Computed values

formula  symmetry  case  theory  remark  result
Ba2AuSb  Fm-3m  +4.5% biaxial strain in the (001) plane, other dimensions held  PET-OMat-S+D3(BJ) (machine-learned potential)  -  total energy per atom referenced to zero strain 32.78 meV atom⁻¹; mean in-plane normal stress in the tension-positive convention 3.121 GPa
Ca2MgPAs  Cmc2_1, no. 36  (010) biaxial strain, ε_∥ = +2.4%, ε_⊥ = 0  LDA  -  total energy per atom referenced to zero strain 10.19 meV atom⁻¹; mean in-plane normal stress in the tension-positive convention 2.854 GPa
Ag3CuCl4  I-42m, no. 121  (100)-plane biaxial strain: +1.2%  GFN1-xTB (tight binding)  -  total energy per atom referenced to zero strain 0.468 meV atom⁻¹; mean in-plane normal stress in the tension-positive convention 0.263 GPa
ordered InTe0.5Se0.5  Cm, no. 8  +3% strain applied along the [010] axis  MACE-MPA-0+D3(BJ) (machine-learned potential)  doubtful: it relaxed to a cell whose proportions differ from the given one's by over 8%  total energy per atom referenced to zero strain 2.761 meV atom⁻¹; uniaxial stress (tension positive) 0.998 GPa